PET-OMat-S (machine-learned potential) predicts that La2Ir4InGa3 (P-4m2) has a formation energy of -0.7 eV/atom.
HSE06 hybrid DFT predicts that a neutral F-site vacancy (V_{F}) in BaAlSiF (P4/nmm) (supercell size: 32 atoms, reference: pure elements) (remark: doubtful: it includes the strain energy of another functional's geometry) has a formation energy of 5.4 eV.
r2SCAN+SOC gives a neutral P-site vacancy (V_{P}) (site 2 of 4) in Cu4GaP10 (R3m) (supercell size: 30 atoms, reference: pure elements) (remark: doubtful: it includes the strain energy of another functional's geometry) a formation energy of 1.4 eV.
HISS gives Ga5As3Se3 (Pmm2) a volume of 24 Å³/atom.
HSE06 hybrid DFT gives Ni substituting for Ag in RbAgZnSe2 (C2/m) (1 in 6) a calculated gap between filled and empty levels of 2.331 eV, a net spin moment of the cell of 1 μB and a largest spin moment on one atom of 1.000 μB.
BEEF-vdW predicts that a neutral Fe-site vacancy (V_{Fe}) in L21 TiFe2Ga (supercell size: 32 atoms, reference: pure elements) (remark: doubtful: it includes the strain energy of another functional's geometry) has a formation energy of 1.4 eV.
HSE06 hybrid DFT predicts that the (001) surface of Au5Sn4 (I4/m) (6.1 Å film) has a calculated band gap of 0.0 eV.
DFT (PBEsol) predicts that a (101) film of BaCo2N2 (about 8 Å thick (on the ordered crystal's own axes), with Fe for the outermost Co) has a density of states within about 0.2 eV of the Fermi level of 0.577 states/eV per atom, a spin polarisation near the Fermi level of -19.33 % and a largest spin moment on one atom of 1.099 μB.
vdW-DF3-opt1 gives wurtzite gallium monoarsenide (P6_3mc) a calculated widest gap near the Fermi level of 0.255 eV and a calculated gap between filled and empty levels of 0.255 eV. Experimentally, GaAs (zincblende, F-43m) has a band gap of 1.4 eV.
v2-sregTM gives the (1 0 1) face of BaPbCl4 (P4/mmm) (8.2-Å-thick slab) a calculated smallest direct gap of 3.874 eV.
MACE-MPA-0 (machine-learned potential) predicts that a Na dopant on a Ca site (Na_{Ca}) in BaCaGe (Pnma) (substitution level 1/8) has a substitution energy of 0.8 eV.
PBEsol+DMFT predicts that VHfTaC3 (I4mm) has a largest lasting moment of a d shell in the paramagnet of 0.289 μB, a largest instantaneous moment of a d shell of 1.780 μB and a mass enhancement of the quasiparticles of 1.200.